Simulation summary

[the study of doping limits (r²SCAN+rVV10, against HSE06's band edges)] CuCdAlTe3 in No. 122: p-type doping limit above the valence-band top = 0.19 eV, n-type doping limit below the conduction-band bottom = 1.026 eV